| Formula | Symmetry | Case | Functional | Result |
|---|---|---|---|---|
| V2FeGe(100) | Ama2 | - | DFT (r2SCAN) | surface energy σ 2.20 J/m2 |
| Ga2TeS2 | Cc | - | DFT (r2SCAN) | cell volume per atom 25.0 Å³/atom |
| CdPuO4 | C2/m | - | DFT (r2SCAN) | cell volume per atom 12.4 Å³/atom |
| Zn3FeSn4P16O48 | P2 | - | DFT (r2SCAN) | compression modulus 22 GPa |
| MgNbN2 | P63/mmc | - | DFT (r2SCAN) | density ρ 5.81 g/cc; energy above the convex hull of competing phases 60 meV/atom; atomisation energy per atom 5.68 eV atom⁻¹; DOS(EF) 0.33 per eV per atom |
| MnPt15Se16 | Fmm2 | - | DFT (r2SCAN) | largest atomic magnetic moment 4.28 Bohr magnetons; saturation magnetization 0.00 T; energy of the lowest non-ferromagnetic order relative to the ferromagnetic state -7 meV per magnetic atom |
| PbGe3Se4 | R3m | - | r²SCAN+rVV10 | calculated bandgap energy 0.54 eV |
| Sc9In3N2 | P4/mmm | - | r²SCAN+rVV10 | density ρ 4.83 g/cc; energy above the convex hull of competing phases 12 meV/atom; atomisation energy per atom 5.00 eV atom⁻¹; DOS(EF) 0.42 per eV per atom |
| Y8TiV7O32 | I-4 | - | B3LYP | density ρ 4.63 g/cc; energy above the convex hull of competing phases 88 meV/atom |
| Pt5S4(001) | P21/c | - | BEEF-vdW, on RPBE's structures | ΔE_ads of O* (DFT, BEEF-vdW) 1.56 eV; ΔE_OOH* (BEEF-vdW) 3.96 eV; BEEF-vdW adsorption energy of O relative to that of OOH -2.40 eV |
| Y5Ru2(311) | C2/c | - | DFT (r2SCAN) | surface energy σ 1.16 J/m2 |
| CdBeSi2N4 | I-4 | - | DFT (r2SCAN) | E_form -0.90 eV atom⁻¹ |
| AcNbO4 | I41/a | neutral missing O atom | DFT (r2SCAN) | net moment change per monovacancy (ΔM_vac) 0.00 Bohr magnetons |
| Pb2Te5 | P1 | - | r²SCAN+rVV10 | magnetic moment per atom 0.00 μB/atom |
| barium pentatitanate | P21/c | - | r²SCAN+rVV10 | compression modulus 146 GPa |
| TbMgAg | P-62m | neutral Ag vacancy, Ag-rich | DFT (r2SCAN) | E_f 1.17 eV |
| β-Sr2SiO4 | P21/c | (001) surface, atoms: as cut | r²SCAN+rVV10 | depth of the valence band maximum below the vacuum level in semilocal DFT 4.10 eV; semilocal EA -1.32 eV |
| PbZn11Mo12O48 | C2 | - | r²SCANh | calculated band-gap energy (incl. SOC) 2.30 eV; density ρ 5.89 g/cc; energy above the convex hull of competing phases 26 meV/atom |
| RbAu2In5 | Immm | - | DFT (r2SCAN) | E_form -0.29 eV atom⁻¹ |
| Zr2AuSb3 | P-4m2 | - | r²SCAN+rVV10 | compression modulus 107 GPa |
| NdAuIn | P-62m | - | DFT-PBEsol | density ρ 10.71 g/cc; energy above the convex hull of competing phases -65 meV/atom; DOS(EF) 0.48 per eV per atom |
| Co3Ni | P63/mmc | interstitial F | DFT (r2SCAN) | binding energy Eb of one inserted F atom -0.91 eV; relaxation volume of one F interstitial 15.8 Å3; difference in total cell magnetic moment (with minus without one interstitial F atom) 2.13 Bohr magnetons |
| Sc2OsZn | Fm-3m | - | DFT (r2SCAN) | shear modulus G 51 GPa; elastic modulus 136 GPa |
| strontium orthoplumbate | Pbam | - | hybrid DFT (HSE06) | electron Fermi-surface complexity factor calculated with the HSE06 hybrid functional 1; me* (HSE06, lightest direction) 0.32 mₑ; HSE06 electron effective mass along the heaviest direction 0.46 mₑ; minimum vertical separation between the two lowest conduction bands near the CBM (HSE06) 1.14 eV; assured electron complexity factor (HSE06) 1; assured electron density-of-states effective mass (HSE06) 0.40 mₑ |
| PdAg6(0001) | R-3m | - | DFT-PBEsol | workfunction 4.17 eV |
| Ca2GdO3 | P-3m1 | - | DFT (r2SCAN) | E_form -3.11 eV atom⁻¹ |
| FeCo5Ga2 | I4/mmm | - | DFT (r2SCAN) | shear modulus G 92 GPa; elastic modulus 235 GPa |
| trirutile-type nickel tantalate | - | - | hybrid DFT (HSE06) | calculated direct band gap 4.52 eV; density ρ 8.43 g/cc; energy above the convex hull of competing phases -35 meV/atom |
| Sr2CuGaO3S | P4/nmm | - | derived from HSE06, and from the study of doping limits (r²SCAN, against HSE06's band edges) | energy span from the hole-doping limit to the electron-doping limit 1.12 eV |
| BaSr2O3 | P-3m1 | - | DFT (r2SCAN) | E_form -2.88 eV atom⁻¹ |
| Ta7Ru6B8(12-31) | P6/m | - | DFT (r2SCAN) | workfunction 4.63 eV |
| niobium monoxide(100) | Pm-3m | - | RPBE | DFT (RPBE) adsorption energy for H* -0.48 eV; DFT (RPBE) adsorption energy for N* -1.60 eV; RPBE adsorption energy difference E_ads(H) − E_ads(N) 1.12 eV |